Simulation summary

crystal, space group, case, functional, remark, result
ScSb3S6, P2_1/m, "In_Sc, 1/4 substitution", rVV10, -, energy of substitution 4.0 eV
Sn2Ge4SeTe5, Pm, "Ga_Ge (next to 6 Te), 1/8 substitution", DFT (PBEsol), -, calculated ε(lowest unoccupied) − ε(highest occupied) 0.000 eV
CaCoSb2(1 0 1) surface, P4/nmm, thickness t = 7.8 Å, DFT (PBEsol), -, magnetic moment 0.0 μB per atom
Ag4Zn2TiGeSe8, C2, -, DFT (PBEsol), -, CBM effective mass 0.14 m_e
Ba3Pt4Sn4, I-43m, -, DFT (PBEsol), -, unit-cell edge length a 8.378 Å
TiNbAl, P63/mmc, "(11-20) surface, 9.2 Å film", SCAN+rVV10, -, "near-Fermi-level density of states (DOS, window half-width ≈ 0.2 eV) 0.913 states/eV per atom"
K2NaCoN6O12, Fm-3, "neutral H_i, calculated in a cell of 44 atoms", SCAN+rVV10, -, net spin magnetic moment per cell 1.001 μ_B; highest spin moment of any atom 0.344 μ_B
NaSrBO3, C2/m, -, DFT (PBEsol), -, E_form -2.6 eV per atom
NaCa3Bi2H(0 1 0) surface, Immm, thickness t = 9.4 Å, DFT (r2SCAN), -, surface energy γ 0.7 J m-2
RbKZn2P2, P-3m1, "(11-20) surface, 4.0 Å film", r2SCAN+rVV10, -, conduction band minimum below the vacuum level 1.5 eV
CoAuSn4, -, "thin film exposing the (10-10) face, around 8 Å thick, {211} surface in the parent cubic setting, substitutional Sb on the outermost Sn sites", DFT (r2SCAN), doubtful: a label or description may not fit the structure that was computed, "near-Fermi-level density of states (DOS, window half-width ≈ 0.2 eV) 0.497 states/eV per atom"
VMo, Pm-3m, "Nb_V, 1/16 substitution", hybrid DFT (HSE06), -, energy of substitution 0.3 eV